DFT results

crystal  space group  case  theory  remark  result
cubic GaP  -  Ga-site Sn, defects of charge +1 at 1 × 10²⁰ cm⁻³, no scattering by free electrons or holes  HSE06 (partly with r2SCAN force constants) + T-matrix and Boltzmann transport  the same calculation in r2SCAN missed its lab check on dopants that give free carriers; the defect's scattering is probably a little low  mean defect scattering rate of 0.5 THz phonons 0.0049 ns⁻¹; mean defect scattering rate of 1 THz phonons 0.097 ns⁻¹; mean defect scattering rate of 1.5 THz phonons 0.74 ns⁻¹; mean defect scattering rate of 2 THz phonons 5.2 ns⁻¹; mean defect scattering rate of 3 THz phonons 40 ns⁻¹
wurtzite ZnO  P6$_{3}$mc  F interstitial defect, defects of charge -1 at 1 × 10²⁰ cm⁻³, no scattering by free electrons or holes  HSE06 (partly with r2SCAN force constants) + T-matrix and Boltzmann transport  the same calculation in r2SCAN missed its lab check on dopants that give free carriers; the defect's scattering is probably a little low  mean defect scattering rate of 1.5 THz phonons 1.8 ns⁻¹; mean defect scattering rate of 2 THz phonons 5.5 ns⁻¹; mean defect scattering rate of 3 THz phonons 34 ns⁻¹; mean defect scattering rate of 4 THz phonons 51 ns⁻¹
beta-Ga$_{2}$O$_{3}$  C2/m  F interstitial defect, defects of charge -1 at 1 × 10²⁰ cm⁻³, no scattering by free electrons or holes  PBEsol (partly with r2SCAN force constants) + T-matrix and Boltzmann transport  the same calculation in r2SCAN missed its lab check on dopants that give free carriers; the defect's scattering is probably a little low  mean defect scattering rate of 1.5 THz phonons 1.6 ns⁻¹; mean defect scattering rate of 2 THz phonons 8.6 ns⁻¹; mean defect scattering rate of 3 THz phonons 51 ns⁻¹; mean defect scattering rate of 4 THz phonons 82 ns⁻¹; mean defect scattering rate of 6 THz phonons 90 ns⁻¹
rhombohedral zinc indium gallium oxide ZnInGaO$_{4}$  R3m  Ga-site Ta, ordered structure, +2 charge state, defect concentration 1×10²⁰ cm⁻³, electron-phonon scattering neglected  HSE06 (partly with r2SCAN force constants) + T-matrix and Boltzmann transport  the same calculation in r2SCAN missed its lab check on dopants that give free carriers; the defect's scattering is probably a little low; the real, disordered material conducts heat much less well  mean defect scattering rate of 0.5 THz phonons 0.025 ns⁻¹; mean defect scattering rate of 1 THz phonons 0.45 ns⁻¹; mean defect scattering rate of 1.5 THz phonons 2.9 ns⁻¹; mean defect scattering rate of 2 THz phonons 13 ns⁻¹; mean defect scattering rate of 3 THz phonons 49 ns⁻¹; mean defect scattering rate of 4 THz phonons 59 ns⁻¹
monoclinic HfO$_{2}$  P2$_{1}$/c  O-site N, O_3c site, defect charge -1, N$_{def}$ = 1×10²⁰ cm⁻³, scattering by carriers omitted  r2SCAN + T-matrix and Boltzmann transport  this method missed its lab check on dopants that give free carriers; the defect's scattering is probably a little low; the host's anharmonic force constants fit less well than usual  mean defect scattering rate of 1.5 THz phonons 0.20 ns⁻¹; mean defect scattering rate of 2 THz phonons 0.81 ns⁻¹; mean defect scattering rate of 3 THz phonons 10 ns⁻¹; mean defect scattering rate of 4 THz phonons 14 ns⁻¹; mean defect scattering rate of 6 THz phonons 13 ns⁻¹; mean defect scattering rate of 8 THz phonons 25 ns⁻¹
diamond cubic Si  Fd-3m  Pt on Si's site, charge +1, 1 unpaired electron, no free-carrier scattering, 1e20 defects/cm³  PBEsol (partly with r2SCAN force constants) + T-matrix and Boltzmann transport  the same calculation in r2SCAN missed its lab check on dopants that give free carriers; leaves out scattering by the defect's spin or reorientation; rough, as its electronic state depends on the k-points  mean defect scattering rate of 1 THz phonons 5.7 ns⁻¹; mean defect scattering rate of 1.5 THz phonons 200 ns⁻¹; mean defect scattering rate of 2 THz phonons 460 ns⁻¹; mean defect scattering rate of 3 THz phonons 170 ns⁻¹; mean defect scattering rate of 4 THz phonons 120 ns⁻¹; mean defect scattering rate of 6 THz phonons 110 ns⁻¹
corundum (Al$_{2}$O$_{3}$)  -  Al-site Ba, off-centre Ba configuration, q = -1, n$_{def}$ = 1 × 10^20 cm^-3, phonon–electron scattering omitted  r2SCAN + T-matrix and Boltzmann transport  this method missed its lab check on dopants that give free carriers; the defect's scattering is probably a little low  mean defect scattering rate of 2 THz phonons 2.9 ns⁻¹; mean defect scattering rate of 3 THz phonons 34 ns⁻¹; mean defect scattering rate of 4 THz phonons 400 ns⁻¹; mean defect scattering rate of 6 THz phonons 160 ns⁻¹; mean defect scattering rate of 8 THz phonons 190 ns⁻¹; mean defect scattering rate of 12 THz phonons 260 ns⁻¹
rock-salt MgO  -  Mg-site Ge, defects of charge +2 at 1 × 10²⁰ cm⁻³, no scattering by free electrons or holes  r2SCAN + T-matrix and Boltzmann transport  this method missed its lab check on dopants that give free carriers; the defect's scattering is probably a little low  mean defect scattering rate of 2 THz phonons 0.51 ns⁻¹; mean defect scattering rate of 3 THz phonons 3.1 ns⁻¹; mean defect scattering rate of 4 THz phonons 16 ns⁻¹; mean defect scattering rate of 6 THz phonons 160 ns⁻¹; mean defect scattering rate of 8 THz phonons 110 ns⁻¹; mean defect scattering rate of 12 THz phonons 130 ns⁻¹
bixbyite In$_{2}$O$_{3}$  -  O-site P, off-centre P configuration, q = +1, n$_{def}$ = 1 × 10^20 cm^-3, phonon–electron scattering omitted  r2SCAN + T-matrix and Boltzmann transport  this method missed its lab check on dopants that give free carriers; the defect's scattering is probably a little low  mean defect scattering rate of 0.5 THz phonons 0.14 ns⁻¹; mean defect scattering rate of 1 THz phonons 2.5 ns⁻¹; mean defect scattering rate of 1.5 THz phonons 17 ns⁻¹; mean defect scattering rate of 2 THz phonons 71 ns⁻¹; mean defect scattering rate of 3 THz phonons 110 ns⁻¹; mean defect scattering rate of 4 THz phonons 95 ns⁻¹
wurtzite AlN  -  W interstitial defect, neutral defects at 1e20 cm⁻³  r2SCAN + T-matrix and Boltzmann transport  this method missed its lab check  mean defect scattering rate of 2 THz phonons 7.4 ns⁻¹; mean defect scattering rate of 3 THz phonons 60 ns⁻¹; mean defect scattering rate of 4 THz phonons 270 ns⁻¹; mean defect scattering rate of 6 THz phonons 260 ns⁻¹; mean defect scattering rate of 8 THz phonons 200 ns⁻¹; mean defect scattering rate of 12 THz phonons 260 ns⁻¹
diamond-cubic Ge  -  As interstitial defect, defects of charge -1 at 1 × 10²⁰ cm⁻³, no scattering by free electrons or holes  PBEsol (partly with r2SCAN force constants) + T-matrix and Boltzmann transport  the same calculation in r2SCAN missed its lab check on dopants that give free carriers; from a small supercell, whose images affect the defect strongly; the host's gap nearly or wholly closes in this functional  mean defect scattering rate of 0.5 THz phonons 0.21 ns⁻¹; mean defect scattering rate of 1 THz phonons 6.3 ns⁻¹; mean defect scattering rate of 1.5 THz phonons 100 ns⁻¹; mean defect scattering rate of 2 THz phonons 110 ns⁻¹; mean defect scattering rate of 3 THz phonons 100 ns⁻¹; mean defect scattering rate of 4 THz phonons 20 ns⁻¹
zinc-blende BP  F-43m  Ta on B's site, neutral, 2 unpaired electrons, 1e20 defects/cm³  r2SCAN + T-matrix and Boltzmann transport  this method missed its lab check; leaves out scattering by the defect's spin or reorientation  mean defect scattering rate of 1.5 THz phonons 2.6 ns⁻¹; mean defect scattering rate of 2 THz phonons 23 ns⁻¹; mean defect scattering rate of 3 THz phonons 230 ns⁻¹; mean defect scattering rate of 4 THz phonons 46 ns⁻¹; mean defect scattering rate of 6 THz phonons 130 ns⁻¹; mean defect scattering rate of 8 THz phonons 190 ns⁻¹
cubic BN  -  B-site P, neutral defects at 1e20 cm⁻³  HSE06 (partly with r2SCAN force constants) + T-matrix and Boltzmann transport  the same calculation in r2SCAN missed its lab check; from a small supercell, whose images affect the defect strongly  mean defect scattering rate of 3 THz phonons 0.25 ns⁻¹; mean defect scattering rate of 4 THz phonons 0.87 ns⁻¹; mean defect scattering rate of 6 THz phonons 6.6 ns⁻¹; mean defect scattering rate of 8 THz phonons 50 ns⁻¹; mean defect scattering rate of 12 THz phonons 160 ns⁻¹; mean defect scattering rate of 16 THz phonons 150 ns⁻¹
β-Si$_{3}$N$_{4}$  P6$_{3}$/m  Si-site P, defects of charge +1 at 1 × 10²⁰ cm⁻³, no scattering by free electrons or holes  r2SCAN + T-matrix and Boltzmann transport  this method missed its lab check on dopants that give free carriers; the defect's scattering is probably a little low; this method makes the pure crystal's conductivity far too high  mean defect scattering rate of 2 THz phonons 0.031 ns⁻¹; mean defect scattering rate of 3 THz phonons 0.36 ns⁻¹; mean defect scattering rate of 4 THz phonons 0.59 ns⁻¹; mean defect scattering rate of 6 THz phonons 3.2 ns⁻¹; mean defect scattering rate of 8 THz phonons 11 ns⁻¹; mean defect scattering rate of 12 THz phonons 23 ns⁻¹
cubic BAs  -  Cu interstitial defect, defects of charge +1 at 1 × 10²⁰ cm⁻³, no scattering by free electrons or holes  HSE06 (partly with r2SCAN force constants) + T-matrix and Boltzmann transport  the same calculation in r2SCAN missed its lab check on dopants that give free carriers  mean defect scattering rate of 1.5 THz phonons 0.35 ns⁻¹; mean defect scattering rate of 2 THz phonons 1.7 ns⁻¹; mean defect scattering rate of 3 THz phonons 67 ns⁻¹; mean defect scattering rate of 4 THz phonons 87 ns⁻¹; mean defect scattering rate of 6 THz phonons 56 ns⁻¹; mean defect scattering rate of 8 THz phonons 38 ns⁻¹
cubic diamond (C)  -  S substitutional, charge state +1, 1 unpaired electron, free-carrier scattering neglected, defect concentration 1 × 10²⁰ cm⁻³  HSE06 (partly with r2SCAN force constants) + T-matrix and Boltzmann transport  the same calculation in r2SCAN missed its lab check on dopants that give free carriers; leaves out scattering by the defect's spin or reorientation; from a small supercell, whose images affect the defect strongly; the force constants are rough  mean defect scattering rate of 4 THz phonons 0.88 ns⁻¹; mean defect scattering rate of 6 THz phonons 5.3 ns⁻¹; mean defect scattering rate of 8 THz phonons 23 ns⁻¹; mean defect scattering rate of 12 THz phonons 300 ns⁻¹; mean defect scattering rate of 16 THz phonons 240 ns⁻¹; mean defect scattering rate of 24 THz phonons 120 ns⁻¹